First-principles data

Task: estimate the r²SCAN result for Ti3InN2 (space group P63/mmc).
Answer: unscreened plasma energy of the conduction electrons 2.86 eV, smallest principal value of unscreened ħω_p 2.75 eV, lowest volume plasmon energy Ep 14.37 eV, plasmonic quality factor −ε1/ε2 at 633 nm 0.22, solar absorptance αs (opaque) 40 % and luminous transmittance of a 10 nm thick film 22 %

Q: What does r²SCAN give for SrMgZnSn2 (space group P4/nmm)?
A: The Sr 4d PDOS at EF (states/eV/Sr atom) is 0.20, the Zn 3d PDOS at EF (states/eV/Zn atom) is 0.011, the Sn 5s PDOS at EF (states/eV/Sn atom) is 0.044 and the Sn 5p PDOS at EF (states/eV/Sn atom) is 0.39.

Q: What does r²SCAN give for GaSrSi (space group P-6m2)?
A: The average Bader volume of Sr is 20.0 Å³, the average Bader volume of Ga is 24.1 Å³ and the average Bader volume of Si is 27.5 Å³.

Task: estimate the r²SCAN result for LaZrCu10 (space group Pmmm).
Answer: Cu 3d orbital occupancy per atom 9.7 and mean energy of the filled copper 3d states measured from the Fermi level -3.23 eV